When AB-type Pt-on-Pt(111) thermal ALD (A = Pt(acac)2, B = H2O) (doses: 10 Pa for 2 s then 100 Pa for 10 s, with 5 s purges, acac: acetylacetonate) is calculated with a mean-field microkinetic model on r²SCAN+rVV10//rev-vdW-DF2 (worse than guessing on published processes) (remark: this model missed its lab check; the model has no sink for the precursor's carbon, so any that stays limits growth; self-limited growth), the net Pt growth per cycle (400 °C) is 1.5 atoms/nm².

We ran a mean-field microkinetic model on RPBE//rev-vdW-DF2 (worse than guessing on published processes) on three-step thermal ALD of PtSi (PtCl2(CO)2/SiHCl3/H2) on the Si termination of PtSi(011) (axis convention b < a < c) (doses: 10 Pa for 2 s then 100 Pa for 10 s then 100 Pa for 10 s, with 5 s purges) (remark: this model missed its lab check; growth from the precursor alone may be false; the model has no sink for the precursor's carbon, so any that stays limits growth; some by-products' volatility is assumed; saturation is unsure, as dense layers rebuild the surface; no growth of PtSi; that may be false, as this functional puts deposition too far uphill) and found that its net Pt growth per cycle (100 °C) is 0.00 atoms/nm², its net Si growth per cycle (100 °C) is -0.0091 atoms/nm², its net Pt growth per cycle (300 °C) is 0.023 atoms/nm² and its net Si growth per cycle (300 °C) is 0.012 atoms/nm².